Calculated properties

## gaseous CoF(iPr-amd), name: (N,N'-diisopropylacetamidinato)fluorocobalt
G0W0@ωB97X-D3(BJ)//ωB97X-D3(BJ) results
remark: not checked against measurements
IE of occupied level 49, numbered from the top with degenerate levels merged: 25.2 eV
IE of occupied level 50, numbered from the top with degenerate levels merged: 27.0 eV
IE of occupied level 51, numbered from the top with degenerate levels merged: 29.4 eV
IE of occupied level 52, numbered from the top with degenerate levels merged: 33.5 eV